DFT results

SrLa5BiS7 (P1) was studied in Meep, on r2SCAN with the gap of HSE06, where its wire-grid PER at 248 nm equals 47.5 dB and its wire-grid polarizer transmittance at 248 nm equals 41 %.